DFT results

Q: What does HISS give for CrB-type ScGa?
A: The density of states within about 0.2 eV of the Fermi energy is 0.593 states/eV per atom and the mean magnitude of the group velocity on the Fermi surface is 4.006 10⁵ m/s.

Task: estimate the HSE06 result for a substitutional gallium impurity at the zinc site in Ba<sub>4</sub>Mg<sub>3</sub>Zn (P4/mmm) (1/4 substitution).
Answer: energy of substitution -0.4 eV

Task: estimate the PET-MAD-S 1.6 (machine-learned potential) result for a neutral niobium-on-tantalum antisite defect (site 2 of 2) in Ta<sub>2</sub>Nb<sub>3</sub>VC<sub>3</sub> (P3m1) (36-atom cell, chemical potentials of the pure elements).
Answer: energy of formation 0.2 eV

Q: What does LDA give for the (110) TaCu<sub>5</sub> surface (P4/mmm) (d<sub>slab</sub> = 7.7 Å)?
A: The WF is 4.6 eV.

Q: What does PBEsol give for the (010) Tb<sub>2</sub>Mo<sub>3</sub>Si<sub>4</sub> surface (P2<sub>1</sub>/c) (d<sub>slab</sub> = 10.2 Å)?
A: The WF is 3.3 eV.

Task: estimate the r²SCAN result for the (100) CaCuPtGe<sub>2</sub> surface (I-4m2) (d<sub>slab</sub> = 4.2 Å).
Answer: average distance from each atom to its closest neighbor 2.479 Å, film thickness measured between the outermost atomic centers 3.310 Å and smallest interatomic separation 2.409 Å

Q: What does PET-OMAD-S (machine-learned potential) give for Cd<sub>2</sub>Ge<sub>2</sub>PSb<sub>3</sub> (C2)?
A: The modulus of rigidity (Hill average) is 21.94 GPa, the Young's modulus E in the Hill approximation is 57.54 GPa, the max. Γ phonon freq. (computed cell) is 332.9 cm⁻¹, the Poisson's ratio (Voigt–Reuss–Hill average) is 0.311, the polycrystalline longitudinal sound velocity is 3.784 km s⁻¹ and the transverse acoustic velocity v<sub>T</sub> in polycrystalline form is 1.981 km s⁻¹.

Q: What does r²SCAN give for Y<sub>6</sub>P<sub>5</sub>Bi (C2/m)?
A: The ρ is 5.119 g/cm³, the average distance from each atom to its closest neighbor is 2.817 Å, the unit-cell parameter a is 7.100 Å, the unit cell dimension b is 12.28 Å, the lattice parameter c is 7.083 Å and the cell angle beta (conventional cell) is 109.5 degrees.

Q: What does PBEsol give for Au<sub>2</sub>Cu<sub>3</sub> (R-3m)?
A: The ΔE<sub>f</sub> is 0.1 eV/atom.

Task: estimate the LDA result for the (100) Mg<sub>2</sub>SnSiAs<sub>4</sub> surface (I-4) (d<sub>slab</sub> = 15.0 Å).
Answer: electron affinity χ 3.9 eV

Q: What does PET-OMat-S (machine-learned potential) give for ThCd2 (P6/mmm)?
A: The ΔE<sub>f</sub> is -0.2 eV/atom.

Q: What does PBEsol give for a substitutional boron impurity at the silicon site in thortveitite-type In<sub>2</sub>Si<sub>2</sub>O<sub>7</sub> (1/8 substitution)?
A: The total spin magnetic moment of the cell is 1 μB and the maximum local spin moment is 0.403 μB.

Task: estimate the MACE-MPA-0 (machine-learned potential) result for a neutral silicon-on-molybdenum antisite defect in MoNi<sub>2</sub>Si<sub>2</sub> (P4/mbm) (30-atom cell, chemical potentials of the pure elements).
Answer: energy of formation 1.4 eV

Task: estimate the r²SCAN result for a substitutional sodium impurity at the palladium site in FeSi-type PdAl (1/16 substitution).
Answer: unit-cell parameter a 4.892 Å, ⟨d<sub>NN</sub>⟩ (dopant site, 13-fold coordination) 2.859 Å and change in average atomic volume 1.703 %

Q: What does rVV10 give for Cl substituting for S (site 2 of 8) in ZrTi2SnS8 (P3m1) (1 in 24)?
A: The energy of substitution is -0.5 eV.

Task: estimate the HSE06 result for the (110) Hf<sub>5</sub>Ru<sub>4</sub>Zn surface (P4/mmm) (d<sub>slab</sub> = 9.1 Å).
Answer: density of states within about 0.2 eV of the Fermi energy 0.547 states/eV per atom

Task: estimate the vdW-DF result for the (100) MgRh<sub>2</sub>Ni surface (I-4m2) (d<sub>slab</sub> = 3.7 Å).
Answer: density of states within about 0.2 eV of the Fermi energy 1.606 states/eV per atom

Q: What does HSE06 give for Gd<sub>2</sub>CuO<sub>4</sub> (I4/mmm)?
A: The net magnetic moment μ is 2.1 μB per atom.

Task: estimate the r²SCAN result for a neutral phosphorus vacancy defect in Zr<sub>4</sub>GaPN<sub>2</sub> (P-6m2) (32-atom cell, chemical potentials of the pure elements).
Answer: energy of formation 3.2 eV

Task: estimate the r²SCAN result for Zr<sub>4</sub>VCN<sub>4</sub> (Cm).
Answer: density of states within about 0.4 eV of the Fermi energy 0.388 states/eV per atom

Task: estimate the r²SCAN result for the (001) TaV<sub>2</sub>N surface (C2/m) (d<sub>slab</sub> = 11.3 Å) (remark: doubtful).
Answer: specific surface energy 3.5 J m-2

Task: estimate the r2SCAN+rVV10 result for the (10-10) surface of ZrNiGe (P63mc) (10.6 Å film).
Answer: density of states within about 0.2 eV of the Fermi energy 0.623 states/eV per atom

Task: estimate the HSE06 result for the (100) TaMo<sub>8</sub> surface (I4/mmm) (d<sub>slab</sub> = 9.4 Å) (remark: doubtful).
Answer: density of states within about 0.2 eV of the Fermi energy 0.712 states/eV per atom

Q: What does HISS give for Y<sub>2</sub>NiZnO<sub>6</sub> (R-3)?
A: The calculated E<sub>g</sub>^dir is 3.654 eV and the direction-averaged hole mass m<sub>h</sub> (harmonic mean) is 1.210 m_0.